## RhPdSn [Pnma]
r2SCAN results
electronic DOS at the Fermi energy normalised by its fuller-side mean: 0.617
electronic density of states (DOS) averaged over the fuller side: 0.93 per eV per atom